| crystal | symmetry | case | method | remark | result |
|---|---|---|---|---|---|
| clean Rh(111) | - | band of the antisymmetric C-H stretch of CH3 bonded to N (2 modes per cell) at the reacting site after the step SiMe3(NMe2) → SiMe3* + NMe2*, 1.0 nm² supercell | r²SCAN+rVV10 | such values missed their lab check in r2SCAN+rVV10; the product may have lower forms | intensity-weighted mean harmonic frequency 3038 cm⁻¹; anharmonic frequency (Morse estimate) 2875 cm⁻¹; harmonic wavenumber with deuterium substituted for hydrogen 2252 cm⁻¹ |
| YAG (Y3Al5O12) | Ia-3d, No. 230 | Ar_i, under the most favourable growth conditions for the dopant, Δμ_Ar = 0 eV relative to the elemental phase | r²SCAN with HSE06 band edges | a lower state may be missing; not checked against measurements | formation energy E_f of the defect with charge +1 for a Fermi level at the top of the valence band 5.99 eV; formation energy E_f of the defect with charge 0 for a Fermi level at the top of the valence band 8.48 eV; E_form (EF at midgap) 8.48 eV |
| complex of hydrogen with silicon-site gold close to where Si4O5N2 meets (001)-oriented Si | - | located in Si, interface 1 at a distance of 3.4 Å | HSE | one site in one model; not checked against measurements | Eb(H) at constant q = +1 (vs. free H atom, Eb > 0 means bound) 2.37 eV; Eb(H) at constant q = 0 (vs. free H atom, Eb > 0 means bound) 2.46 eV; Eb(H) at constant q = -1 (vs. free H atom, Eb > 0 means bound) 2.25 eV; Eb(H) at constant q = -2 (vs. free H atom, Eb > 0 means bound) 2.29 eV; hydrogen binding energy referenced to the free atom for a Fermi level at the silicon valence band edge (positive when bound) 2.37 eV; E_bind (isolated H atom reference, EF = EV + Eg/2 of Si, > 0 if bound) 2.41 eV |
| β-Si3N4(0001) with 6.0 OH and 6.0 NH per nm² | - | band of the rock of CH3 bonded to N (the 2nd highest in wavenumber of 3 such; 3 modes per cell) at the reacting site after the step O-H* + Hf(NMe2)4 → O-Hf(NMe2)3* + HNMe2, 1.5 nm² cell | rev-vdW-DF2 | not checked against measurements; the product may have lower forms | out-of-plane IR intensity per cell 3.8 km/mol |
| amorphous ternary oxide containing indium and zinc in a mole ratio of 1 to 5 | - | O atom (bonded to 1 In and 3 Zn; 3.62 Å from the defect) at an O vacancy (charge +2; the missing O was bonded to 1 In and 3 Zn; nearest metals Zn at 2.2 Å, In at 2.3 Å, Zn at 2.3 Å, Zn at 2.5 Å and Zn at 3.3 Å) | r²SCAN | such values missed their lab check; a learned potential made the glass | ¹⁷O quadrupolar coupling constant C_Q 3.49 MHz; EFG asymmetry parameter η 0.55 |
| an O vacancy with added H near the interface of amorphous HfO2 on amorphous InGaZnO4 | - | 0.8 Å into the amorphous InGaZnO4 from interface 1 | r²SCAN | one site in one model; a nearby site is lower; a lower state of another sort isn't counted; includes a wider rearrangement of the stack; a lower structure may be missing; the passivant doesn't stay bonded at the defect; not checked against measurements | binding energy (positive if bound) relative to interstitial H 5.8 Å into the amorphous InGaZnO4, Fermi level at the VBM of amorphous InGaZnO4 0.15 eV; binding energy of H relative to interstitial H at 5.8 Å into the amorphous InGaZnO4, positive for bound, EF at the a-InGaZnO4 midgap 0.15 eV; hydrogen binding energy with respect to interstitial H 5.8 Å into amorphous InGaZnO4 (positive = bound), Fermi level at the conduction-band minimum of amorphous InGaZnO4 0.15 eV |
| decomposition step of surface-bound cyclic C(CH3)CH(O)CHCHCH to cyclic C(CH3)CH(O)CHCCH plus adsorbed H on Ir(100) | - | - | rev-vdW-DF2 | - | C-H bond length in the transition state (breaking bond) 1.60 Å; modulus of the imaginary harmonic frequency of the transition structure on a rigid slab 908 cm⁻¹; net QTAIM charge on the adsorbate in the transition state -0.69 e; ΔZPE‡ (forward) -0.20 eV |
| clean a-Al2O3 slab | - | surface Al atom (bonded to 4 O, and to Cl of the adsorbate; 1.0 Å below the adsorbate-free surface's top heavy atom) beside intact adsorbed TiCl4, θ = 0.90 nm⁻² | HSE06 ΔSCF on r²SCAN+rVV10 geometries | its lab check passed, but had no case like this; one small patch, and a learned potential made the glass; its calibration, in a metal, may not carry over; at best metastable, as a reacted form is lower | EB(Al 2p3/2) (adsorbate-free surface E_vac = 0, calibrated to one experimental line) 80.54 eV |
| amorphous ternary oxide containing indium and gallium in a mole ratio of 1 to 1 | - | O atom (bonded to 1 In and 2 Ga; 3.29 Å from the defect) at interstitial H (charge -1; as H on metal; nearest metals In at 1.8 Å, Ga at 2.9 Å, Ga at 3.0 Å, Ga at 3.2 Å and Ga at 3.3 Å) | r²SCAN | such values missed their lab check; a learned potential made the glass; usually not the lowest form at this charge; the sign means little, as η is near 1 | ¹⁷O quadrupolar coupling constant C_Q -3.20 MHz; EFG asymmetry parameter η 0.92 |
| Ge(111) capped by a monolayer of Br, one on each topmost Ge | - | etch step (*Ge)3GeBr + NH3(g) → (*Ge)3Ge(NH2) + HBr(g) (NH3 replacing Br), surface unit cell of 1.25 nm² | RPBE//r²SCAN+rVV10 | not checked against measurements; other bonds change too | overall reaction energy, separated reactants to separated products 0.66 eV; reaction energy before product desorption, relative to the separated reactants 0.65 eV; E_des of the gaseous product 0.01 eV |
| C-type Y2O3 | - | Al_Y-V_O pair, charge -1, spin 1/2, on the Y site with 6 O at a mean 2.28 Å, about C1 symmetry, nucleus: O with 1 Al at 1.80 Å and 3 Y at 2.30 to 2.39 Å, 4.39 Å from the atom with the most spin | PBEsol on HSE06 geometries | - | isotropic part of the ¹⁷O hyperfine tensor -10.1 MHz; ¹⁷O anisotropic HFCC A_aniso (A∥ = A_iso + 2A_aniso) -3.36 MHz; spin density integrated over the atom's Voronoi cell 0.024 electrons |
| adsorbate-free wurtzite-type ZnO(10-10) | - | surface O atom (bonded to 2 Zn, and to Si of the adsorbate; 0.1 Å below the adsorbate-free surface's top heavy atom) beside the adsorbed product of the step SiCl3* → SiCl2* + Cl* (earlier: Si2Cl6 dissociates at its bond to SiCl3; SiCl3 = trichlorosilyl), θ = 0.75 nm⁻² | PBEsol ΔSCF on r²SCAN+rVV10 geometries | its lab check passed, but had no case like this; the product may have lower forms | EB(O 1s) (adsorbate-free surface E_vac = 0, calibrated to one experimental line) 536.80 eV; XPS chemical shift of O 1s from the substrate component 1.18 eV |
| gas-phase ligand-exchange reaction MoO2Br2 + TiCl4 → MoO2BrCl + TiBrCl3 | - | - | r²SCAN-D4//ωB97X-D3(BJ) | not checked against measurements | ΔHr(T = 298 K) 3.7 kJ mol⁻¹ |
| galena (PbS) | - | Sb_S | DD-RSH-CAM + a hydrogenic model with r²SCAN's band mass | spin-orbit coupling matters here, and is left out; this method missed its lab check | acceptor ionization energy (0/−) 0.00 eV; transition level ε(0/−) measured down from the CBM 0.59 eV |
| amorphous In-Ga-Zn oxide (In:Ga:Zn = 1:1:2) | - | O atom (bonded to 3 In and 1 Zn; 2.87 Å from the defect) at interstitial H (charge +1; as a hydroxyl; nearest metals Zn at 2.4 Å, In at 2.6 Å, In at 2.7 Å, Zn at 2.9 Å and Zn at 3.0 Å) | LAK on r²SCAN geometries | such values missed their lab check; a learned potential made the glass | ¹⁷O quadrupolar coupling constant C_Q -2.06 MHz |
| H adatom on CH-precovered (4.8 per nm²), Si-terminated tetragonal WSi2(112) | - | 1.24 nm² surface supercell | RPBE//rev-vdW-DF2 | the same calculation in rev-vdW-DF2 missed its lab check on clean surfaces; the surface itself rearranges | H2(g)-referenced formation energy -0.62 eV; change in adsorption energy relative to the clean surface (positive = weaker binding) -0.09 eV |
| second transition state in the aqueous cleavage of the Si-N bond of Si(SiH3)2(NH2)-NHSiH3 (a cluster model of silicon-rich nitride) by HF with H3O⁺ | - | 3 further explicit waters, etchant at 1 mol/L, its parts already together, associative path; at this point: H transfer | B3LYP-D4/C-PCM | - | distance between the central Si and the leaving N 1.819 Å; magnitude of the imaginary wavenumber 935 cm⁻¹ |
| hexagonal HfB2 (hafnium boride) | P6/mmm, No. 191 | AlB2 structure, under uniaxial tensile stress along [2-1-10] | r²SCAN | past the first instability in r2SCAN | transverse strain perpendicular to the loading direction and to [0001] at 12.5% tensile strain -0.3 %; transverse strain perpendicular to the loading direction and to [0001] at 15% tensile strain -0.4 %; transverse strain perpendicular to the loading direction and to [0001] at 17.5% tensile strain -0.5 %; transverse strain perpendicular to the loading direction and to [0001] at 20% tensile strain -0.7 %; transverse strain perpendicular to the loading direction and to [0001] at 22.5% tensile strain -0.9 %; transverse strain perpendicular to the loading direction and to [0001] at 25% tensile strain -1.1 % |
| H/Ru(0001) (1 ML, fcc hollow) | - | C atom (in a molecule with no bond to the surface; bonded to 3 H and Si; one of 2 alike) of intact adsorbed SiMe2(NMe2)2, θ = 0.99 nm⁻² | RPBE ΔSCF on r²SCAN+rVV10 geometries | its lab check passed, but had no case like this; at best metastable, as a reacted form is lower; the hole is probably overscreened in this small cell; a charge-transfer final state, so the main line may lie higher | C 1s core-level binding energy (CLBE, Fermi-level reference, aligned to one measured peak) 284.64 eV |
| a-InGaZnO4 with 6.9 surface OH sites per nm² | - | band of the bend of OH bonded to Ga and In (the highest in wavenumber of 3 such; one mode per cell) at the reacting site after the step O-H* + O-AlCl2* → (O)2AlCl* + HCl (earlier: AlCl3 monomer binds at O-H and loses Cl as HCl), 1.2 nm² supercell | r²SCAN+rVV10 | such values missed their lab check in r2SCAN+rVV10; one small patch, and a learned potential made the glass; other bonds also changed, which the equation doesn't show; the product may have lower forms | harm. freq. 1227 cm⁻¹; harmonic wavenumber with deuterium substituted for hydrogen 899 cm⁻¹ |
| cubic GaP | - | Ti_Ga, charge 0, spin 1/2, about D2 symmetry, nucleus: Ti with 4 P at 2.42 to 2.43 Å, part of the defect and with the most spin | PBEsol on HSE06 geometries | transition-metal guests' couplings missed their lab check; another electronic state than HSE06's; the orbital term is left out, and may be large | axial component of the ⁴⁷Ti hyperfine tensor, (A∥ − a_iso)/2 -3.40 MHz |
| amorphous ternary oxide containing indium and gallium in a mole ratio of 1 to 2 | - | O atom (bonded to 1 In and 2 Ga at 1.82 to 2.12 Å) (the lower in coupling of 2 such), undefected host, quenched structure no. 6 | LAK on r²SCAN geometries | such values missed their lab check; a learned potential made the glass | ¹⁷O quadrupolar coupling constant C_Q 4.73 MHz |
| ordered Hf0.5Zr0.5O2 | Pc, No. 7 | W_Hf-H_i pair, N↑ − N↓ equivalent to 1 μB at q = +2 and 2 μB at q = +1, higher-lying local minimum at q = +2 | HISS | the pair isn't bound at some charges | generalised configuration coordinate offset ΔQ between the +2 and +1 charge states 1.34 amu^½ Å; maximum ionic displacement between the +2 and +1 charge states 0.09 Å |
| a bilayer of ZrSSe (S-Zr-Se from the bottom) on GaSe in AbbA CbA stacking | - | sites lettered from the bottom, anions in capitals, strained to a common lattice | optB86b-vdW | not checked against measurements | Ev vs. top-surface vacuum level -5.981 eV; energy of the conduction band bottom with the top-side vacuum level set to zero -5.338 eV |